hydroxylated α-cristobalite SiO₂(101) (single silanols, 4.9 OH/nm²), band of the umbrella of CH3 bonded to N (4 modes per cell) at the reacting site after the step Hf-O-H* + SiH(NMe2)3 → Hf-O-SiH(NMe2)2* + HNMe2 (earlier: HfCl4 binds at O-H and loses Cl as HCl, then H2O replaces the grafted group's Cl with OH, releasing HCl (three times)), in-plane cell area of 1.6 nm²
functional: DFT (PBEsol)
remark: not checked against measurements; the product may have lower forms; rough, from few k-points
I_IR per cell (in-plane, x + y): 5.9 km/mol

H-terminated Si(100)-(2×1) (one H per dimer atom), band of the bend of BH bonded to B and Si (mixed with the torsion of BH2 bonded to B; wag of BH2 bonded to B; the lower in wavenumber of 2 such; one mode per cell) at the reacting site after the step Si-H* + B2H6 → Si-B2H5* + H2, in-plane cell area of 1.2 nm²
functional: r²SCAN+rVV10
remark: not checked against measurements; the product may have lower forms
I_IR per cell (E ⊥ surface): 0.0 km/mol